DFT results

compound  symmetry  case  method  remark  result
loss of H⁻ from PHF on gas-phase electron attachment to leave neutral PF  -  -  r²SCAN-D4//ωB97X-D3(BJ)  not checked against measurements  0 K thermochemical limit for the reaction 2.35 eV
wurtzite AlN  P63mc  H_{i}–C_{N} center, charge -1, spin 1/2, about Cs symmetry, nucleus: Al with 1 H at 1.80 Å, 3 N at 1.92 Å and 1 C at 1.96 Å, 1.8 Å from the atom with the most spin  DD-PBE0 on HSE06 geometries  this charge is never the stable one  e²qQ/h of ²⁷Al -3.35 MHz; Voronoi atomic spin population ρ 0.021 electrons
amorphous SiO2 surface with an OH density of 4.1 nm⁻²  -  (cyclopentadienyl)trimethoxohafnium adsorbed on a full inhibitor layer of acetic acid (bound by AcOH + OH* → C2H3O2* + H2O; 3.4 per nm²), A = 1.45 nm² per cell  ωB97M-V//r²SCAN+rVV10  not checked against measurements; one patch of a glass that a learned potential made; the slab has a lower form  molecular adsorption energy (negative if bound) -0.93 eV
loss of I⁻ from SiClI3 on gas-phase electron attachment to leave neutral SiClI2  -  -  ωB97M-V//ωB97X-D3(BJ)  not checked against measurements  0 K thermochemical limit for the reaction -0.06 eV